compound	space group	case	method	remark	electron effective mass m* [m_e]
calcium mercury indium fluoride CaHgIn2F10	P-1, no. 2	-	LDA	-	0.54
scandium gallium copper oxide ScGaCu2O4	P-3m1, no. 164	1/1 superlattice	PBEsol	-	0.47
B7N5P2	I-4m2, no. 119	-	PBEsol	-	0.81
AlGaNP	Pmc2_1, no. 26	-	r2SCAN	-	0.28
barium gold arsenide Ba2AuAs	R-3m, no. 166	-	PBEsol	-	0.23
Sr2Ba2P2O	I4/mmm, no. 139	-	GAM	-	0.27
CdBeGeS2O2	C2, no. 5	-	r2SCAN+D3(BJ)	-	0.27
magnesium cadmium zinc selenide MgCd2ZnSe4	Cm, no. 8	-	r2SCAN	-	0.14
Tl2Al3P3S3	Pm, no. 6	-	r2SCAN	doubtful	0.29
CaBeGe	F-43m	-	r2SCAN	-	0.39
Cd2Pb4SeTe5	P3m1, no. 156	-	r2SCAN	-	0.16
ordered InP0.5Sb0.5	I-42d, no. 122	-	r2SCAN+rVV10	-	0.03
FeBaSeO6	P312, no. 149	-	r2SCAN	doubtful	5.00
SrBaSbCl	R3m, no. 160	-	GLLB-SC	-	0.47
AgCuScNaCl6	R3, no. 146	-	PBEsol	doubtful	2.63
MgAg2SnS4	P-42m	-	r2SCAN	-	0.20
HgAg2SiSeTe3	Cm, no. 8	-	r2SCAN	-	0.11
mercury silver aluminum sulfide Hg2AgAlS4	I-42m, no. 121	-	LDA	-	0.08
Cu2SrGeS3Se	P1, no. 1	-	r2SCAN	-	0.47
Pt2HfS5Se	P3m1, no. 156	-	TM	-	0.48
Sb3AlAs4	P3m1, no. 156	-	r2SCAN	doubtful: it relaxed to a cell whose proportions differ from the given one's by over 8%	0.42
Cd2Hg2Se2TeS	P1, no. 1	-	mBEEF	-	0.04
In2CdTeSSe2	P1, no. 1	-	PBEsol	-	0.11
KClF2	R-3m, no. 166	-	PBEsol	-	1.27